Simulation summary

With HSE06-D3(BJ)//r2SCAN+rVV10, we obtain for the reaction Ga(CH3)* + F* + Al(CH3)3(g) → Ga(CH3)2* + AlF(CH3)2(g) at a top Ga atom (originally bonded to 3 F and 2 O) on β-Ga2O3(010) slab with a fluorinated surface holding 11.6 F per nm² (1.37 nm^2 surface supercell) (remark: not checked against measurements; a state may be metastable; the surface is metastable, as it has a lower form) a ligand uptake energy (negative = exothermic) of -0.10 eV.

Calculations on a substitutional F impurity at a lattice site 2.5 Å beneath the (111) surface of Mo (fluorine relaxes away from the ideal site) with rev-vdW-DF2 (remark: this method missed its lab check on pure metals; a host atom moved far off its site; metastable, as a structure with a displaced host atom lies over 1 eV lower) yield a substitution energy of F for Mo (F referenced to gas-phase HF minus ½ H2, Mo to solid Mo) of 3.45 eV and a segregation energy relative to the equivalent site 5.2 Å below the surface (negative if this site is favored) of -0.32 eV.